DFT results

According to r2SCAN+rVV10, the etch step (*N)2TiF2 + HCl(g) → (*N)TiClF2 + *NH (HCl breaking the Ti-N back bond; once the site has reacted with 1 HF; Ti in place of the reacting Si atom; the site also has a dative bond to *NH2) on β-Si3N4(0001) with surface group densities of 6.0 nm⁻² for NH2 and 6.0 nm⁻² for NH (in-plane cell area of 1.50 nm²) has a ΔZPE of reaction, from isolated reactants to product of 0.15 eV.
According to rev-vdW-DF2, a single Ir_Al defect 4.7 Å beneath the Al-terminated (001) surface of θ-CuAl2 (remark: this method missed its lab check on pure metals) has an E_sub (Ir replacing Al, solid Ir and Al as references) of -0.57 eV.
At the r2SCAN ΔSCF on HSE06 geometries level, a Zn atom (bonded to 4 O at 1.95 to 2.12 Å; 2.0 Å from the defect's centre; 1.5 Å into the amorphous InGaZn4O7 from the interface) at an O vacancy (charge 0; 0.6 Å into the amorphous InGaZn4O7 from the interface) in a stack of amorphous HfO2 on an amorphous InGaZn4O7 substrate (remark: atoms' shifts narrowly missed their lab check; one small model of the interface) shows a Zn 2p binding energy shift with respect to the same atom without the defect of -0.10 eV.
According to HSE06, an O atom (bonded to 1 Si at 1.64 Å, 1 Hf at 2.16 Å and 1 Zr at 2.20 Å; 3.1 Å from the defect's centre; 0.1 Å into the orthorhombic Hf0.5Zr0.5O2 from the interface) at an O vacancy with added 2 H (charge +2; at the interface) in a stack of o-Hf0.5Zr0.5O2(100)/a-SiO2 heterostructure (remark: one small model of the interface; the alloy is an ordered stand-in) has a q_IAO(O) in the ground state of -0.84 e.
According to r2SCAN with semicore states, an O atom (bonded to 2 Ga and 1 Zn at 1.86 to 2.06 Å) in amorphous Ga-Zn-O with Ga:Zn = 1:5 (defect-free, melt-quenched sample 4) (remark: such values missed their lab check; a learned potential made the glass) has a C_Q(¹⁷O) of 4.45 MHz.
At the PBEsol on HSE06 geometries level, the H interstitial paired with an Y monovacancy (H_{i}–V_{Y}) in cubic yttrium oxide (charge -1, spin 1/2, on the Y site with 6 O at a mean 2.28 Å, about C1 symmetry, nucleus: O with 3 Y at 2.29 to 2.39 Å, with the most spin) (remark: this charge is never the stable one) shows an isotropic ¹⁷O hyperfine constant A_iso of -21.0 MHz, an A_dip(¹⁷O) (A∥ = A_iso + 2A_dip) of -88.8 MHz, an oxygen-17 quadrupole coupling constant (QCC) of -9.94 MHz and a Voronoi spin population of the atom of 0.622 electrons.
At the r2SCAN level, an O atom (bonded to 2 Ga and 1 Zn; 3.13 Å from the defect) at interstitial H (charge -1; as H on metal; nearest metals Zn at 1.6 Å, Zn at 1.8 Å, Ga at 2.9 Å, Zn at 3.2 Å and Zn at 3.3 Å) in amorphous Ga-Zn oxide (Ga:Zn = 1:1) (remark: such values missed their lab check; a learned potential made the glass; usually not the lowest form at this charge) shows a C_Q(¹⁷O) of 6.20 MHz and an asymmetry parameter η of the electric field gradient tensor of 0.60.
According to PBEsol, the Si adatom on single-layer 1T-PtSe2 (remark: the same calculation in r2SCAN+rVV10 missed its lab check on barriers; the adatom is metastable, as it's lower once it enters or rearranges the surface; it may sink or react before it hops) has a hopping barrier along the easiest diffusion direction of 1.100 eV.
According to RPBE on r2SCAN geometries, Pd replacing N (Pd_{N}) in TiAlN2 in I41/amd (atomically ordered alloy) (remark: not checked against measurements) has a Pd impurity formation energy, referenced to bulk Pd and N2 of 7.24 eV.
According to r2SCAN, the recoil ejection of HfCl from the surface of a-HfO2 with 6.7 OH per nm², modified by swapping OH for Cl at 3.3 per nm² (HfCl with its bridging ligands kicked collectively along the outward normal, 5 Hf–O + 1 Hf–Cl + 1 Cl–Hf bonds to the surface, Hf depth 3.39 Å below the top atom, cell area 1.19 nm², 0 K) (remark: a learned potential made the glass) has a mean Bader charge ⟨q_Cl⟩ of its bonding partners before the recoil of -0.69 e, a mean Bader charge ⟨q_Hf⟩ of its bonding partners before the recoil of 2.61 e and a mean Bader charge ⟨q_O⟩ of its bonding partners before the recoil of -1.32 e.
At the LAK with a full core hole on r2SCAN geometries level, an O atom (neighbours In at 2.11 Å (which has 6 O), In at 2.11 Å (5 O), In at 2.22 Å (5 O), In at 2.46 Å (6 O)) in amorphous In-Zn-O with In:Zn = 5:1 (defect-free quenched configuration #4, spectral broadening 1 eV, measured ZnO peak used as the energy calibration standard) (remark: not checked against measurements; a learned potential made the glass) shows an O K-edge absorption cross section at the 1st of 3 peaks of 1.05 Mb, a cross section at the 2nd of 3 maxima in the O K-edge NEXAFS of 0.72 Mb and an O K-edge XANES peak cross-section (peak 3 of 3) of 0.32 Mb.
At the B3LYP-D4/C-PCM level, the second intermediate in the aqueous cleavage of the Ga-O bond of GaF2(H2O)-OGa(OH)2(H2O) (a cluster model of Ga2O3) by HF with H3O⁺ (3 further explicit waters, etchant at 1 mol/L, its parts already together, a path on which the metal first binds the new group; at this point: with the bond whole and a new group other than water on the metal) shows a d(Ga–O) for the bond to the leaving group of 2.403 Å.
At the r2SCAN level, an O atom (bonded to 2 In, 1 Ga and 1 Zn; 3.38 Å from the defect) at interstitial H (charge +1; as a hydroxyl; nearest metals Ga at 2.4 Å, Zn at 2.6 Å, Zn at 2.7 Å, In at 2.7 Å and Ga at 3.0 Å) in amorphous In-Ga-Zn oxide (In:Ga:Zn = 2:1:3) (remark: such values missed their lab check; a learned potential made the glass) shows a C_Q(¹⁷O) of 2.80 MHz and an asymmetry parameter η of the electric field gradient tensor of 0.78.
At the r2SCAN + a Boltzmann size-effect model level, ScPtGa in Pnma ((011) surface orientation, in-plane transport direction orthogonal to [100], no grain boundaries, purely diffuse surface scattering) (remark: not checked against measurements; its bulk resistivity comes from a calculation that missed its lab check) shows a resistivity of a 5 nm wide square wire at 295 K of 77.4 μΩ-cm, a resistivity of a 10 nm wide square wire at 295 K of 57.2 μΩ-cm and a resistivity of a 20 nm wide square wire at 295 K of 47.2 μΩ-cm.
According to PBEsol ΔSCF on r2SCAN+rVV10 geometries, a Ga atom (in CH4GaO; bonded to O and C, and to 2 O of the surface) of the adsorbed product of the step O-GaMe2* + H2O → O-GaMe(OH)* + CH4 (earlier: GaMe3 binds at O-H and loses Me as CH4) on hydroxylated w-ZnO(0001) with a bridging OH coverage of 5.6 nm⁻² (surface coverage 0.92 nm⁻²) (remark: its lab check passed, but had no case like this; the slab has an unscreened polarization field; the slab's own field lowers the top's lines by roughly 0.2 eV against the substrate's; its calibration, in a metal, may not carry over; the product may have lower forms) has a Ga 2p3/2 core-level binding energy (CLBE, from the surface's pre-adsorption vacuum level, aligned to one measured peak) of 1120.17 eV.
At the HSE06 level, Al adatom (on Se face) on free-standing Janus 2H-MoSSe monolayer shows a q at EF = E_VBM + Eg/2 of 1 e, a highest accessible stable charge state q of 1 e and a most negative stable charge state of 0.00 e.